First-principles data

Task: estimate the HSE06+BSE result for zinc-blende BeSe (+3% biaxial strain in the (001) plane, other dimensions held).
Answer: BSE refractive index at 589 nm 2.647

Task: estimate the GGA-PBEsol result for TiSb2 (space group #139).
Answer: DOS within ~0.2 eV of EF 0.646 states/eV per atom, average vF 5.231 10⁵ m/s, free-carrier plasma energy averaged over all directions 5.432 eV, in-plane Drude plasma frequency 5.508 eV, c-axis unscreened plasma energy 5.276 eV and directionally averaged resistivity–mean free path product 11.06 10⁻¹⁶ Ω m²